First-principles data

Crystal	Functional	Remark	Result
Pm-3m NbO(100) on P6/mmm LaCu2(10-11)	r²SCAN+rVV10	-	work of separation 2.71 J/m²; shortest distance across 2.16 Å; contact potential 0.216 eV
Im-3m V(100) on P-3m1 CaMg2N2(0001)	r²SCAN+rVV10 with HSE06 band edges	this method failed a lab check: a barrier's change between two metals on one substrate	electron barrier 0.812 eV; hole barrier 2.49 eV
Ibam Ba2ZnAs2(010) on P42/mnm FeF2(110)	r²SCAN+rVV10 with HSE06 band edges	-	valence offset (film less substrate) 1.09 eV; conduction offset (film less substrate) -1.50 eV
monolayer InSe on Au(100)	r²SCAN+rVV10	-	unrelaxed work of separation 0.580 J/m²; spacing 2.70 Å; work function of the contact 5.15 eV; change of vacuum level on adding the sheet -0.665 eV